At the DFT (r2SCAN) level, Sr2Au3Al6 [P-62m] shows a mean Sr Bader volume of 18.4 Å3, a mean Au Bader volume of 36.8 Å3 and a mean Al Bader volume of 14.6 Å3. According to DFT (r2SCAN), hexagonal In3Cu3Mg2 [P63/mcm] has a wavelength of the dip in reflectivity of 620 nm and a dip reflectance of 74 %. According to DFT (r2SCAN), hexagonal In7Ag12Ba2 [P-6] has a ρλ product along the least favorable axis of 36.4 ×10⁻¹⁶ Ω m². According to DFT (r2SCAN), tetragonal Sn2NiBaGe [I4mm] has a number of electrons in occupied 5p states per Ba atom of 5.9, an occupied Ba 5p band center relative to the Fermi level of -13.60 eV, a number of electrons in occupied 3d states per Ni atom of 9.0, an occupied Ni 3d band center relative to the Fermi level of -1.90 eV, a number of electrons in occupied 5s states per Sn atom of 1.6 and an occupied Sn 5s band center relative to the Fermi level of -7.18 eV. According to DFT (r2SCAN), tetragonal RuNb3Ta4 [P4/mmm] has a Bader partial charge averaged over Ta sites of 0.22 e, a Bader partial charge averaged over Nb sites of 0.12 e and a Bader partial charge averaged over Ru sites of -1.27 e. At the hybrid DFT (HSE06) level, tetragonal CeAg2CsF8 [I422] shows a calculated VBM–CBM gap of 0.00 eV. At the r2SCAN + spin-orbit coupling level, triclinic ZnCd2SrF8 [P-1] shows a VB spin splitting of 0.00 meV, a linear-in-k valence-band spin-splitting parameter of 0.00 eV Å, a CB spin splitting of 0.00 meV and a spin-splitting parameter α of the conduction band of 0.00 eV Å. According to DFT (r2SCAN), tetragonal MgTb2 [I4/mmm] has a bare intraband plasma frequency ħω_p of 2.88 eV, a minimum Drude plasma frequency over polarization directions of 2.55 eV, a lowest-energy plasmon of 12.01 eV, a solar absorptance of an opaque sample of 41 %, a luminous transmittance T_lum for a 10 nm thin film of 22 % and a spectral extent of optical hyperbolicity of 0.00 eV. According to DFT (r2SCAN), rhombohedral NbPuO6 [R-3] has a calculated smallest direct band-gap energy E_g,dir of 1.54 eV and a calculated E_g (with SOC) of 1.22 eV. According to DFT (r2SCAN), hexagonal Au3Cu2Ba [P6/mmm] has a V_zz(Ba) of 12.7 ×10²¹ V/m², an asymmetry parameter of the electric field gradient at Ba of 0.00, a Ba NQCC (absolute value) of 72.7 MHz, a highest Ba NQR frequency of 36.3 MHz, a V_zz(Cu) of -2.53 ×10²¹ V/m² and an asymmetry parameter of the electric field gradient at Cu of 0.00. According to DFT (r2SCAN), orthorhombic In2Y5Si2 [Cmce] has a volume-specific absorption cross-section σ_abs/V of a small sphere in H₂O (400–700 nm) of 20 μm²/μm³ and a volume-specific absorption cross-section σ_abs/V of a small sphere in H₂O (700–1350 nm) of 6.9 μm²/μm³. At the DFT (r2SCAN) level, YIrGa5 [P4/mmm] shows an intensity reflection coefficient at 450 nm of 52 %, an intensity reflection coefficient at 550 nm of 56 %, an intensity reflection coefficient at 633 nm of 56 % and an intensity reflection coefficient at 650 nm of 55 %. According to r2SCAN+rVV10, monoclinic InSb2S4I [C2/m] has a Sb NQCC (absolute value) of 191 MHz, a highest Sb NQR frequency of 54.9 MHz, a V_zz(I) of 26.2 ×10²¹ V/m², an asymmetry parameter of the electric field gradient at I of 0.51, an I NQCC (absolute value) of 435 MHz and a highest I NQR frequency of 125 MHz. At the DFT (r2SCAN) level, Au3Zn2Al [Cmmm] shows a ρλ product along the least favorable axis of 11.1 ×10⁻¹⁶ Ω m². According to r2SCAN+U, CsPu(PO4)2 [P-3] has a calculated smallest direct band-gap energy E_g,dir of 1.19 eV and a calculated E_g (with SOC) of 1.14 eV. According to DFT (r2SCAN), trigonal Mn4Ti5 [P-3m1] has a mean Ti Bader volume of 11.9 Å3 and a mean Mn Bader volume of 18.4 Å3.